gas-phase reaction SiH(CH3)3 → SiH(CH3)2 + CH3 by optB88-vdW//PBE0-D3(BJ) (remark: not checked against measurements) → reaction enthalpy at 298 K 362.7 kJ/mol